Calculated properties

Compound  Symmetry  Theory  Static dielectric constant κ
MgAl₂GeN₄  I4̄  PBEsol  8.8
Na5Li3Te4  P-43m  PBEsol  8.8